Calculated properties

At the PBE level, a Rb₂S₃(100) slab (No. 36) (slab thickness = 14.7 Å) shows an electron affinity of 3.06 eV.